Computed values

DFT-LDA predicts that Sn3Pb3S4TeSe in Cm (remark: doubtful: it includes the strain energy of another functional's geometry) has an energy of mixing from Pb3Sn3S4Se2 and Pb3Sn3S4Te2 in the P3m1 structure of 4.649 meV/atom.